Calculated properties

[PBEsol on HSE06 geometries] 4H-silicon carbide, Si-site vanadium, 4H polytype, charge 0, spin 1/2, on the quasi-cubic site of Si, about Cs symmetry, nucleus: Si with 4 C at 1.87 to 1.89 Å, 3.09 Å from the atom with the most spin, mean of 2 alike, the lower in isotropic coupling's size of 2 such (remark: a mean over unlike nuclei or directions; not a gapped ground state in this method; the isotropic part lacks core polarization): Fermi-contact hyperfine coupling a for silicon-29 = -12.0 MHz, anisotropic ²⁹Si hyperfine constant b (A∥ = a + 2b) = -0.49 MHz
[PBEsol on HSE06 geometries] Si (silicon), point defect Ca_i, charge 0, spin 1, about C3v symmetry, nucleus: Si with 4 Si at 2.36 Å, 7.07 Å from the atom with the most spin, mean of 6 alike (remark: probably depends on the cell's size; rough, as it's sensitive to the k-mesh; the isotropic part lacks core polarization): Fermi-contact hyperfine coupling a for silicon-29 = -11.0 MHz, anisotropic ²⁹Si hyperfine constant b (A∥ = a + 2b) = -0.05 MHz